Ba3ZnSb2O9 (P-3m1) by r2SCAN meta-GGA -> enthalpy of formation -2.32 eV per atom
SnTe4 (R-3m) by rev-vdW-DF2 -> enthalpy of formation -0.08 eV per atom
MgCd2ZnSb4 (Pc) by r2SCAN meta-GGA -> enthalpy of formation -0.16 eV per atom
La5W2O12 (C2/m) by r2SCAN+U -> enthalpy of formation -3.30 eV per atom
K6Cd3V4S16 (I-43d) by r2SCAN meta-GGA -> enthalpy of formation -1.13 eV per atom
ZnGa5P6 (Cm) by DFT (PBEsol) -> enthalpy of formation -0.33 eV per atom
platinum disulfide (Fd-3m) by r2SCAN+rVV10 -> enthalpy of formation -0.43 eV per atom; vs experimental value: PtS2 (P-3m1): formation enthalpy = -108.8 kJ/mol, or -0.3759 eV/atom
Na3Ag2AuS3 (Cmcm) by r2SCANh -> enthalpy of formation -0.75 eV per atom